Calculated properties

## P63/mmc Zr2InN(0001) on R-3m Ba2NF(10-14)
r²SCAN+rVV10 with HSE06 band edges results
remark: this method failed a lab check: a barrier's change between two metals on one substrate
n-type Schottky barrier: 0.155 eV
p-type Schottky barrier: 1.68 eV

## Fm-3m Al (100)/Cmcm ZrGe2 (021)
r²SCAN+rVV10 results
work of separation W_sep: 1.75 J/m²
shortest distance across the interface: 2.39 Å
work function of the film minus that of the substrate: -0.343 eV

## R-3m As (0001)/Fm-3m KF (100)
r²SCAN+rVV10 results
remark: this method failed a lab check: work of separation
work of separation W_sep: 0.186 J/m²

## P2_12_12_1 BaGeO3 (001)/P6_3/mmc MoSe2 (0001) heterostructure
r²SCAN+rVV10 with HSE06 band edges results
valence band offset ΔEv (positive if lower in the substrate): -1.45 eV
conduction band offset ΔEc (positive if lower in the substrate): 2.66 eV

## Pnma GeS (100)/Pnnm FeAs2 (010)
r²SCAN+rVV10 results
work of separation W_sep: 0.433 J/m²
shortest distance across the interface: 2.88 Å
interfacial dipole energy: -0.329 eV

## P2_1/m PbTi3O7 (100)/Fm-3m MgS (100) heterostructure
r²SCAN+rVV10 with HSE06 band edges results
valence band offset ΔEv (positive if lower in the substrate): -0.825 eV
conduction band offset ΔEc (positive if lower in the substrate): -1.37 eV

## R3c Ag3AsSe3(11-20) on I-42d CuInSe2(101)
r²SCAN+rVV10 results
work of separation W_sep: 0.701 J/m²
shortest distance across the interface: 2.62 Å
interfacial dipole energy: -0.0995 eV

## CoSi2–CdSe (10-10) interface
r²SCAN with HSE06 band edges results
remark: this method failed a lab check: a barrier's change between two contacts on one III–V crystal; this method failed a lab check: a barrier's change between two nitrides or other such compounds on Si or Ge
n-type Schottky barrier: -0.00481 eV
p-type Schottky barrier: 1.42 eV